First-principles data

Formula & Space group & System & Theory & Remark & Energy of formation [eV] \\
\hline
AlBN2 & Cm & neutral B-on-Al antisite, 32-atom cell, from the pure elements & DFT (LDA) & doubtful: it includes the strain energy of another functional's geometry & 1.42 \\